## Ca4Ag3Zn in Pmm2
r²SCAN results
absorption cross section per particle volume (C_abs/V) for a small sphere immersed in water, 400 to 700 nm: 40 μm²/μm³
absorption cross section per particle volume (C_abs/V) for a small sphere immersed in water, 700 to 1350 nm: 4.9 μm²/μm³